Computed values

| formula | symmetry | method | remark | computed band gap [eV] |
|---|---|---|---|---|
| SnHgS2 | P3m1, no. 156 | SCAN+rVV10 | - | 0.5 |
| MoVTe4 | P-6m2 | r2SCAN | doubtful: the gap is so narrow that the bands may be crossed or inverted | 0.1 |